Computed values

Sc3C2 (P-3m1) was studied in HSE06, where its computed band gap equals 0.00 eV.
Mg2Cs2AsSb (P4mm) was studied in PBEsol+D3, where its computed band gap equals 0.89 eV.
Ti2Sr2Ba2Te7Se (P1) (at 6 GPa) was studied in LDA, where its computed band gap equals 0.32 eV.
LaNaOTe (P4/nmm) was studied in HSE06, where its computed band gap equals 2.85 eV.
Mg3BN3 (P4/mmm) was studied in PBEsol, where its computed band gap equals 0.15 eV.
Within WC, BiAlO3 (P4mm) (at 5 GPa) is found to have a computed band gap of 1.60 eV.
Cd2MgTe3 (P3m1) was studied in M06, where its computed band gap equals 2.27 eV.
HgAg2GeSe3Te (Cm) (at 1 GPa) was studied in HSE12, where its computed band gap equals 0.78 eV.
Within HSE06, SnCd4Se5 (I-4) (+2% biaxial strain in the (001) plane) is found to have a computed band gap of 1.91 eV.
Within LDA, monoclinic RbCN is found to have a computed band gap of 5.12 eV.
wurtzite CdSe (P63mc) was studied in mBEEF, where its computed band gap equals 1.27 eV. Experimentally, it has a band gap of 1.7 eV (hexagonal).
Within HSE06, ZnPtTi4 (Cmmm) is found to have a computed band gap of 0.00 eV.
InSiS3 (P-31m) (+1% biaxial strain in the (0001) plane, other dimensions held) was studied in HSE06+D3, where its computed band gap equals 2.23 eV.
Within HSE06, Mg2CoSn (P63/mmc) (-2% uniaxial strain along [11-20]) is found to have a computed band gap of 0.00 eV.
Ba2ZnF6 (P-3m1) (-0.75% uniaxial strain along [0001]) was studied in r2SCAN, where its computed band gap equals 6.75 eV.
Within AM05, ZnPd5P (P4/mmm) is found to have a computed band gap of 0.00 eV.